Calculated properties

According to DFT (r2SCAN), PdCuPO (P4/nmm) has a density of 5.836 g/cc, an average distance from each atom to its closest neighbor of 2.166 Å, an a of 3.880 Å, a unit-cell edge length c of 8.200 Å and a ⟨d$_{NN}$⟩ (P site, 5-fold coordination) of 2.362 Å.